When Ga₃PAs₂(0 1 0) (space group Imm2) (d_slab = 5.9 Å) is calculated with DFT (LDA), the E_surf is 0.87 J m⁻².